Task: estimate the DD-RSH-CAM result for the W interstitial (W_{i}) in CuAu-ordered AlGaAs2 in P-4m2 (an ordered alloy) (remark: a lower state may be missing; spin-orbit coupling matters here, and is left out; less sure for a partly filled d or f shell; a charge may not be stable; this method missed its lab check).
Answer: transition level ε(3+/2+) measured from the VBM 0.10 eV and transition level ε(3+/2+) measured down from the CBM 1.93 eV

Q: What does scalar-relativistic r2SCAN give for an isolated system of one neutral sodium atom and one neutral lead atom (lowest electronic state found, the interaction energy over the bare nuclei's repulsion) (remark: not checked against measurements)?
A: The V(r)/[Z₁Z₂e²/(4πε₀r)] at a separation of 0.6 Å is 0.0356, the V(r)/[Z₁Z₂e²/(4πε₀r)] at a separation of 0.7 Å is 0.0247 and the V(r)/[Z₁Z₂e²/(4πε₀r)] at a separation of 0.8 Å is 0.0178.

Task: estimate the ωB97M-V//ωB97X-D3(BJ) result for the gas-phase dissociation ScCp3⁺ → ScCp2⁺ + Cp (remark: not checked against measurements).
Answer: dissociation energy at 0 K 1.37 eV

Task: estimate the rev-vdW-DF2//r2SCAN+rVV10 result for the reaction O-[C4H12NSi]* + Hf(MeCp)2Me2 → O-Hf(MeCp)2Me* + [C4H12NSi]Me (Hf(MeCp)2Me2 = dimethylbis(methylcyclopentadienyl)hafnium) at a full inhibitor layer of bis(dimethylamino)dimethylsilane (bound by SiMe2(NMe2)2 + H* → SiC4H12N* + C2H7N; 2.1 per nm²) on amorphous SiO2 with 4.1 OH per nm² (1.45 nm² cell) (remark: not checked against measurements; one patch of a glass that a learned potential made; the slab has a lower form).
Answer: ΔE_rxn (separated reactants → adsorbed products) 0.46 eV and ΔE, separated reactants → separated products -0.15 eV

Task: estimate the r2SCAN-D4//ωB97X-D3(BJ) result for gaseous BHMeCl (name: chloro(methyl)borane) (remark: this method's mean absolute error is over its lab check's limit).
Answer: VIE 10.69 eV

Task: estimate the r2SCAN+rVV10 result for an In atom (bonded to 3 N) of gaseous tris(dimethylamido)indium (In(NMe2)3) (isolated molecule).
Answer: bond distance R(In–N) 2.04 angstrom

Task: estimate the r2SCAN+rVV10 result for the reaction Si-N + H2 → Si-H + H-N of one molecule with one Si-N bond in hydrogenated amorphous silicon carbonitride (SiCN:H) with 39% H (modelled as Si36N22C28H54) (at one 1.75 Å bond picked for a low transition state, with the attacked Si bonded to 2 N and 2 C, and the leaving N to 1 H and 2 Si at angles of 108° and 115° to the bond, with the molecule beside it, before it reacts) (remark: the glass is a bond-switching model).
Answer: Bader atomic charge Q of the attacked silicon centre 2.88 e, Bader charge on the leaving N atom -1.98 e, atoms-in-molecules (AIM) net charge of the molecule's attacking hydrogen -0.02 e and q_Bader(transferred H) 0.02 e

Task: estimate the transition-state theory on r2SCAN+rVV10 result for the reaction C2H5* → H* + C2H4(g) (β-hydride elimination; the group's β H atom goes to a surface As atom that is bonded to its site) at a threefold atom at the trench's edge and the dimer atom that it bears (Ga-C2H5 and bare As) on otherwise clean GaAs(001)-β2(2×4) surface (2.55 nm² cell) (remark: not checked against measurements; the products lie above the transition state).
Answer: log10(k/s⁻¹) at 400 °C 3.0, log10(k/s⁻¹) at 550 °C 4.8 and log10(k/s⁻¹) at 700 °C 6.1

Q: What does DFT (PBEsol) give for the Σ51 (117)[1-10] symmetric tilt grain boundary in fluorite CoSi2 (remark: not checked against measurements; may include another fault beside the boundary; a lower structure may exist; may depend on the cell's size)?
A: The grain boundary energy is 1.003 J/m2.

Task: estimate the ωB97M-V//r2SCAN+rVV10 result for the reaction N-H* + Mo(NtBu)2(NMe2)2 → N-Mo(NtBu)2(NMe2)* + HNMe2 (Mo(NtBu)2(NMe2)2 = bis(tert-butylimido)bis(dimethylamido)molybdenum) at a full inhibitor layer of acetylacetone (enol) (bound by Hacac + NH2* → C5H7O2* + NH3; 3.4 per nm²) on amorphous Si3N4 with 4.3 NH2 and 4.3 NH per nm² (1.16 nm² cell) (remark: not checked against measurements; crowded by its periodic images; from a constrained structure, not a true saddle; its edge-sharing tetrahedra may be unusually reactive; one patch of a glass that a learned potential made; the slab has a lower form).
Answer: ETS − EIS, with the adsorbed state as initial state (IS) 7.24 eV

Q: What does ωB97M-V//ωB97X-D3(BJ) give for the gas-phase dissociation NiCl2(py) → NiCl(py) + Cl (py: pyridine) (remark: not checked against measurements; an electronic state is unsure)?
A: The energy required to break the bond at T = 0 K is 3.33 eV.

Task: estimate the HSE06 ΔSCF on r2SCAN+rVV10 geometries result for a C atom (bonded to 3 F and C; one of 2 alike) of intact adsorbed hexafluoroacetylacetone (enol) on monoclinic HfO2(-111) hydroxylated to 2.3 bridged and 2.3 terminal OH groups/nm² (coverage 0.76 per nm²) (remark: its lab check passed, but had no case like this; at best metastable, as a reacted form is lower; a bond of the surface opens).
Answer: EB(C 1s) (adsorbate-free surface E_vac = 0, calibrated to one experimental line) 297.78 eV

Q: What does DD-r2SCAN give for Zr on In's site in bixbyite In2O3 in Ia-3 (in its lowest form at each charge) (remark: not checked against measurements)?
A: The min eig(Pij), elastic dipole tensor, q = +1, EF − E_VBM = 0 (positive for expansion) is -0.9 eV, the median eigenvalue of Pij for q = +1 and EF = Ev (positive = lattice expansion) is -0.1 eV and the largest principal value of the elastic dipole tensor in charge state +1 with the Fermi level at the VBM (positive for lattice expansion) is 0.4 eV.

Q: What does DFT (r2SCAN) give for C_{i} diffusion in tantalum nitride (TaN) in P-6m2 (at rest C takes a site of N and pushes that atom out, at the highest saddle for diffusion in three dimensions, C next to 3 Ta and 3 N)?
A: The lower local-mode energy ħω_⊥ of carbon transverse to the path (frozen host) is 85 meV and the higher vibrational energy ħω of C perpendicular to the migration path (host atoms fixed) is 85 meV.

Q: What does r2SCAN+rVV10//rev-vdW-DF2 give for AlHBr* dissociation to AlBr* + H* at the (110) surface of molybdenum (remark: this method puts whole depositions too far uphill; a bond is so stretched that an adsorbate may be little more than its pieces)?
A: The energy change of the surface reaction, each species adsorbed on its own is -0.27 eV.

Task: estimate the DFT (r2SCAN) result for an O atom (bonded to 1 In, 1 Ga and 1 Zn at 1.80 to 2.13 Å) in amorphous InGaZnO4 (defect-free, quenched sample 7) (remark: such values missed their lab check; a learned potential made the glass).
Answer: ¹⁷O quadrupole coupling C_Q (eQV_zz/h) 4.26 MHz and quadrupolar asymmetry parameter ηQ 0.86

Q: What does r2SCAN+rVV10 give for In/Nb co-substituted Pca2₁ HfO2 (In on 3.12% of cation sites, Nb on 3.12% of cation sites) (stress-free, one quasi-random Hf30InNbO64 cell, single domain, axis 1 the long one and 3 along the polarization as counted from fluorite)?
A: The clamped-ion e33 is 0.62 C/m2, the internal-strain part of the piezoelectric stress constant e33 is -2.03 C/m2 and the C33 (clamped-ion) is 452 GPa.

Q: What does harmonic transition-state theory on rev-vdW-DF2 give for Ir(CH2CHCHCH2)* dissociation to Ir(CH2CHCCH2)* + H* at the (111) surface of iridium (remark: this method missed its lab check on barriers)?
A: The base-10 logarithm of the forward reaction rate constant in s⁻¹ at 200 °C is 4.4, the base-10 logarithm of the forward reaction rate constant in s⁻¹ at 300 °C is 5.7, the base-10 logarithm of the forward reaction rate constant in s⁻¹ at 400 °C is 6.6 and the log10 kb (s⁻¹ per site, unit coverages) at 300 °C is 6.7.

Q: What does PBEsol on HSE06 geometries give for N on O's site next to interstitial H in monoclinic ZrO2 in P21/c (charge -1, spin 1/2, on the O site with 3 Zr at a mean 2.09 Å, about C1 symmetry, nucleus: Zr with 7 O at 2.03 to 2.30 Å, 3.97 Å from the atom with the most spin) (remark: not checked against measurements; this charge is never the stable one)?
A: The quadrupolar coupling constant of ⁹¹Zr is -28.6 MHz.

Task: estimate the rev-vdW-DF2 result for SiCl4* dissociation into SiCl3* and Cl* on the Si-terminated (112) surface of tetragonal MoSi2 with 12.1 preadsorbed O atoms per nm² (1.24 nm² cell) (remark: this method missed its lab check on clean surfaces' barriers; the surface itself rearranges; the layer has a lower arrangement that the search missed; may include a further rebuilding of the surface).
Answer: transition-state energy relative to the adsorbed reactant 1.37 eV

Q: What does ωB97M-V//ωB97X-D3(BJ) give for the gas-phase dissociative electron attachment e⁻ + HtBu-amd → (CH3)2CNC(CH3)NHC(CH3)3 + CH3⁻ (parent molecule: N,N'-di-tert-butylacetamidine) (remark: not checked against measurements)?
A: The 0 K thermochemical threshold energy is 3.10 eV.

Task: estimate the rev-vdW-DF2 result for SiH2Cl adsorbed on the Ni(111) surface.
Answer: net Bader charge of the adsorbate 0.24 e, ΔΦ (after minus before adsorption) at one adsorbate per 0.85 nm² -0.13 eV and ω_max of the adsorbate (harmonic) 1671 cm^-1

Q: What does PW6B95-D3(BJ)//ωB97X-D3(BJ) give for the reactant complex (RC) of HfI4(g) + Si(OOH)(OSiH3)3(g) → Hf(OOSi(OSiH3)3)I3(g) + HI(g) (singlet; second reactant: a molecular model of a hydroperoxide; surface modeled: silica) (remark: not checked against measurements)?
A: The enthalpy at 298 K with respect to the infinitely separated reactants is -93.5 kJ mol⁻¹.

Q: What does RPBE give for one adsorbed Pd atom on the bare (100) surface of TiN (remark: the same calculation in r2SCAN+rVV10 missed its lab check on metal adatoms; the program warned about an electronic state)?
A: The E_ads (vs. isolated atom, negative = bound) is -1.839 eV.

Q: What does r2SCAN+rVV10 give for 5L MoS2 (AbA/BaB/AbA/BaB/AbA stacking) (sites lettered from the bottom, anions in capitals)?
A: The interlayer spacing between layers 1 and 2 from the bottom (nearest atomic planes) is 3.115 angstrom, the interlayer spacing between layers 2 and 3 from the bottom (nearest atomic planes) is 3.107 angstrom, the interlayer spacing between layers 3 and 4 from the bottom (nearest atomic planes) is 3.107 angstrom and the interlayer spacing between layers 4 and 5 from the bottom (nearest atomic planes) is 3.115 angstrom.

Q: What does DFT (r2SCAN) give for an additional aluminum atom in an a-C:H matrix with 36 atomic percent hydrogen (Fermi level at mid-gap) (remark: not checked against measurements; the glass is a bond-switching model; no lower charge was tried; an electronic state is unsure)?
A: The ground-state charge state is 0.00 e.

Task: estimate the LAK on r2SCAN geometries result for a Zn atom (bonded to 4 O; 2.48 Å from the defect) at interstitial H (charge +1; as a hydroxyl; nearest metals Zn at 2.4 Å, Zn at 2.5 Å, In at 2.5 Å, Zn at 2.5 Å and Ga at 2.6 Å) in amorphous In-Ga-Zn-O (In:Ga:Zn = 5:1:6) (remark: such values missed their lab check; a learned potential made the glass).
Answer: ⁶⁷Zn NQCC (C_Q) 25.9 MHz

Task: estimate the PBE0-D3(BJ)//ωB97X-D3(BJ) result for the ClCO + H channel of gas-phase HCOCl dissociation (remark: not checked against measurements).
Answer: energy required to break the bond at T = 0 K 3.77 eV

Q: What does RPBE//rev-vdW-DF2 give for the reaction Ru(EtCp)(dmpd)* → Ru(CH3C(CH)CHC(CH2)CH3)(EtCp)* + H* on Ru(0001) precovered with 1.3 (EtCp) per nm² (1.59 nm² cell, dmpd: 2,4-dimethylpentadienyl) (remark: the barrier may be too high, as the path starts above the reactants' lowest state; the reactant is unbound in this method, so this means little)?
A: The transition-state energy relative to the adsorbed reactant is 1.65 eV.

Task: estimate the r2SCAN on HSE06 geometries result for the S–Cl complex (S_{Si}–Cl_{i}) in diamond cubic silicon (charge 0, spin 1/2, about Cs symmetry, nucleus: S with 2 Si at 2.18 Å, part of the defect, 3.28 Å from the atom with the most spin) (remark: the sign means little, as η is near 1).
Answer: ³³S quadrupolar coupling constant CQ -20.9 MHz

Task: estimate the DFT (r2SCAN) result for an O atom (bonded to 2 In and 1 Ga; 3.14 Å from the defect) at interstitial H (charge +1; as a hydroxyl; nearest metals Ga at 2.6 Å, In at 2.6 Å, In at 2.6 Å, In at 3.0 Å and Zn at 3.2 Å) in amorphous In-Ga-Zn-O (In:Ga:Zn = 3:1:1) (remark: not checked against measurements; a learned potential made the glass; without the cell's charged background, about 0.2 eV higher per unit of positive charge; with the core hole its sign may differ).
Answer: O 1s binding energy shift in the initial-state approximation, relative to the O mean in the pristine film -0.27 eV and change in the atom's initial-state O 1s binding energy on introducing the defect 0.19 eV

Q: What does ωB97M-V//PBE0-D3(BJ) give for the gas-phase reaction RhCp(CO)(PH3) → RhCp(CO) + PH3 (remark: not checked against measurements; a ground state's spin is unsure)?
A: The bond dissociation enthalpy at 298 K is 188.9 kJ mol⁻¹, the reaction free energy at 298 K and 1 bar is 143 kJ mol⁻¹, the reaction free energy at 500 K and 1 bar is 110 kJ mol⁻¹ and the reaction free energy at 700 K and 1 bar is 79 kJ mol⁻¹.